Formula	Symmetry	Case	Theory	Remark	Result	expt.
SrSbBiO₆	P312	-3% [112̄0] uniaxial strain	DFT (PBEsol)	-	static dielectric constant 11	-
intermetallic ZrV₅W₂	I4/mmm	-	HISS	-	density of states N(E) averaged over approximately E_F ± 0.2 eV 0.937 states/eV per atom	-
SrYAuSe₃ (strontium yttrium gold selenide)	Cmcm	-	hybrid DFT (HSE06)	-	max. Γ phonon freq. (computed cell) 192.0 cm-1	-
ordered GeSe₀.₂₅Te₀.₇₅	P4/mmm	-	DFT (PBEsol)	-	calculated band-gap energy 0.0 eV	-
SnS (tin sulfide)	P3m1	under biaxial strain of +1.5% in the (0001) plane	r2SCAN+rVV10	doubtful: two programs disagree under rev-vdW-DF2	lattice constant c 4.453 angstrom	-
intermetallic Rh₂CdIn	P4/mmm	-	DFT (r2SCAN)	-	crystallographic density D_x 11.02 g cm⁻³; ⟨d_NN⟩ 2.754 angstrom; a-axis lattice constant 3.191 angstrom; lattice constant c 6.407 angstrom; mean Cd-site bond distance (CN = 8) 2.794 angstrom	-
ZrWAlC	P-3m1	-	MACE-MPA-0 (machine-learned potential)	-	enthalpy of formation -0.3 eV per atom	-
ordered Mg₀.₅Hg₀.₅Te₀.₅Se₀.₅	Cm	-	hybrid DFT (HSE06)	-	calculated band-gap energy 1.3 eV	-
Ga2AlP2As	Cm	-	DFT (PBEsol)	-	B_0 80 GPa	-
intermetallic Pd₂Ag₂Zn	I4/mmm	-	DFT (r2SCAN)	without LO-TO splitting	highest phonon wavenumber at q = 0 (without LO–TO splitting) 214 cm-1	-
La5ScIn2N2	I4/mmm	-	DFT (PBEsol)	-	density of states N(E) averaged over approximately E_F ± 0.2 eV 0.577 states/eV per atom	-
WGe₂ (tungsten germanide)	I4/mmm	under biaxial strain of +2% in the (001) plane	SevenNet-l3i5 (machine-learned potential)	-	volume per atom 16 Å³/atom	-
ScCuO₂ (scandium copper oxide)	C2/m	-	GW (G₀W₀@r2SCAN)	-	calculated band-gap energy 3.4 eV	ScCuO2 (phase not stated): optical gap = 3.3 eV
γ-Ge₂SiN₄	-	+3% biaxial strain parallel to (111), zero out-of-plane strain	DFT-LDA	-	calculated band-gap energy 1.3 eV	-
Ga₃In₂P₃Te₃	Pmm2	-	DFT (PBEsol)	-	B_0 49 GPa	-
Cs₆H₄IBr	C2/m	-	r2SCAN+rVV10	-	ΔH_mix relative to Cs₃H₂Br (P3̄m1) and Cs₃H₂I (P3̄m1) 2.338 meV atom⁻¹	-